{"formula": "reaction AlClI₂* → AlI₂* + Cl* on Al/Co-terminated CoAl(110) precovered with 6.6 Cl per nm²", "case": "surface cell area 0.91 nm²", "xc": "rev-vdW-DF2", "remark": "this method missed its lab check on clean surfaces' barriers; the program warned about an electronic state; the layer rearranges into a higher form than its reference, and a lower one may exist; no saddle was found on the path", "energy of the proposed path's top less that on the clean surface, both relative to the gas [eV]": 2.11}
{"formula": "scission of surface-bound Zn(C₂H₅)₂ into surface-bound Zn(C₂H₅) and C₂H₅ on Ru(0001) predosed with Cl to 5.9 atoms/nm²", "case": "surface cell area 1.02 nm²", "xc": "rev-vdW-DF2", "remark": "this method missed its lab check on clean surfaces' barriers; no saddle was found on the path; the clean surface's value is doubtful", "energy of the proposed path's top less that on the clean surface, both relative to the gas [eV]": 0.19}